Computed values

Q: What does r2SCAN+rVV10 give for a nanosheet of AuTlBr4 (C2/m, no. 12) (1-layer slab)?
A: The calculated bandgap energy is 1.2 eV.

Task: estimate the HSE06 result for K4TlInCl6 (C2/m, no. 12).
Answer: calculated bandgap energy 4.3 eV

Q: What does r²SCAN give for Nb4WGe3 (I4/mcm)?
A: The calculated bandgap energy is 0.0 eV.

Task: estimate the WC result for BaGa3 (P63/mmc).
Answer: calculated bandgap energy 0.0 eV

Q: What does HSEsol give for a (100) slab of BaIr2As2 (I4/mmm, no. 139) (8.1 Å thick layer)?
A: The calculated bandgap energy is 0.0 eV.

Q: What does r²SCAN give for Zr2TaRh (P4/mmm, no. 123)?
A: The calculated bandgap energy is 0.0 eV.

Q: What does HSE06 give for Cs2PoI6 (Fm-3m)?
A: The calculated bandgap energy is 2.5 eV.

Task: estimate the HSE06 result for a (001) slab of Pd5S2 (C2/c, no. 15) (10.7 Å thick layer).
Answer: calculated bandgap energy 0.0 eV

Q: What does HISS give for a (001)-oriented film of Rh4Pd (≈14-Å-thick layer, film plane {110} in the underlying cubic frame, outermost Rh exchanged for Co)?
A: The calculated bandgap energy is 0.0 eV.

Q: What does r²SCAN give for a (100) slab of Cr8Co (I4/mmm, no. 139) (8.4 Å thick layer) (remark: doubtful)?
A: The calculated bandgap energy is 0.0 eV.

Q: What does HSE12s give for a (110) slab of Fe5CoNi4 (P4/mmm, no. 123) (3.5 Å thick layer)?
A: The calculated bandgap energy is 0.0 eV.

Q: What does PBEsol0 give for KIrTe2 (C2/m)?
A: The calculated bandgap energy is 2.0 eV.

Q: What does HISS give for a (010) slab of Pt3Pd2Ga (C2/m, no. 12) (4.2 Å thick layer)?
A: The calculated bandgap energy is 0.0 eV.

Q: What does PBEsol+DMFT give for the (010) surface of MnFe2Co8Ni (Cmm2) (10.5 Å film)?
A: The calculated bandgap energy is 0.0 eV.

Task: estimate the HISS result for Ti2NbMoC4 (R-3m, no. 166).
Answer: calculated bandgap energy 0.0 eV

Task: estimate the HSEsol result for a (100) slab of CaRuCoSi2 (I-4m2, no. 119) (8.0 Å thick layer).
Answer: calculated bandgap energy 0.0 eV